r²SCAN+rVV10 predicts that FeVO₂(OH)₂ (P2₁) has a crystal density of 3.97 g/cm3 and a cohesion energy of 5.00 eV/atom. r²SCAN+rVV10 predicts that Ba₂YAlSe₅ (P2₁/m) has a crystal density of 4.93 g/cm3, an energy relative to the most stable decomposition products of 84 meV/atom and a cohesion energy of 4.85 eV/atom. r²SCAN+rVV10 gives Na2MgSnS4 (I-4) a crystal density of 2.65 g/cm3 and a cohesion energy of 3.64 eV/atom. r2SCAN meta-GGA gives ordered Cs₀.₂₅Li₀.₇₅Cl (P-62c) a crystal density of 2.07 g/cm3 and a cohesion energy of 3.41 eV/atom. r²SCAN+U predicts that CsFe(SeO₄)₂ (P-3m1) has a crystal density of 3.63 g/cm3 and an energy relative to the most stable decomposition products of 46 meV/atom. GGA-PBE gives La₂HfN₃Cl (P4/nmm) a crystal density of 7.08 g/cm3, an energy relative to the most stable decomposition products of -101 meV/atom and a cohesion energy of 6.35 eV/atom. r²SCAN+rVV10 predicts that PbIBr (lead bromide iodide) (Pnma) has a crystal density of 7.00 g/cm3, an energy relative to the most stable decomposition products of 6 meV/atom and a cohesion energy of 2.90 eV/atom. r2SCAN meta-GGA predicts that cubic cesium hexafluoroaluminate (Fm-3m) has a crystal density of 4.51 g/cm3 and a cohesion energy of 4.50 eV/atom.